| Formula | Space group | System | Method | Remark | Highest zone-center phonon [cm⁻¹] |
|---|---|---|---|---|---|
| As4Se4Br3Cl | Cm | on the lattice of Sb4Se4Br3Cl | r²SCAN+D3(BJ) | without LO-TO splitting | 297 |
| ordered TiPtCuIn<sub>0.5</sub>Al<sub>0.5</sub> | P-4m2, no. 115 | - | MACE-MPA-0 (machine-learned potential) | without LO-TO splitting | 301 |
| AlPS<sub>4</sub> (aluminum thiophosphate) | I-4, no. 82 | +1% isotropic strain within the (001) plane | PBEsol | without LO-TO splitting | 543 |
| B11 TiAu | - | shear strain of +1.12% between the [110] and [001] directions | PET-OMat-S (machine-learned potential) | without LO-TO splitting | 276 |
| KSrIrH6 | F-43m | - | SevenNet-l3i5 (machine-learned potential) | without LO-TO splitting | 2100 |
| LiCaRuGa<sub>3</sub> | R3m, no. 160 | - | PET-OMAD-S (machine-learned potential) | without LO-TO splitting | 348 |
| TaAu | P4/nmm, no. 129 | - | PBEsol | without LO-TO splitting | 148 |
| SiPdGe | P-62m | - | PBEsol | without LO-TO splitting | 313 |
| Cs3H2F | Immm | +1.5% biaxial strain in the (001) plane, other dimensions held | r2SCAN | without LO-TO splitting | 597 |
| WTa<sub>2</sub>Mo<sub>6</sub> | P-31m, no. 162 | - | PET-OMat-S (machine-learned potential) | without LO-TO splitting | 229 |
| In2SbGaAlAs5 | Cm | +4.5% uniaxial strain along [001], other dimensions held | r2SCAN | without LO-TO splitting | 331 |
| γ'-molybdenum monocarbide | - | at p = 4 GPa | HSE06 | without LO-TO splitting | 738 |